Computed values

[B3LYP-D4/C-PCM] first saddle point along the path for aqueous-phase Si–N cleavage by HF2⁻ in a Si(OH)3–NHSiH3 cluster representing silicon nitride, 1 further explicit water, etchant at 1 mol/L, associative path; at this point: Si-F forms: Si–N distance to the leaving group = 1.715 Å, magnitude of the imaginary frequency ν‡ = 108 cm-1, forming Si–F bond distance = 2.168 Å, angle θ between the incipient bond and the bond to the leaving group (LG) = 81 degrees
[B3LYP-D4/C-PCM] intermediate 1 for H3O⁺-assisted hydrolytic cleavage of the Si-N bond of SiF3-NHSi(OH)3 (Si₃N₄ model cluster) in aqueous solution, 3 further explicit waters, etchant at 1 mol/L, associative path; at this point: adduct: Si–N distance to the leaving group = 1.708 Å, new Si–O bond length = 1.932 Å, ∠(new ligand–central atom–leaving group) = 89 degrees